{"compound": "MgPb4Te2S2Se", "space_group": "C2/m", "method": "PET-OMAD-S (machine-learned potential)", "remark": "doubtful: the cell and its end members may not have kept one structure", "enthalpy of mixing ΔH_mix from the C2/m end members MgPb4S4Se and MgPb4Te4Se [meV per atom]": 26.60}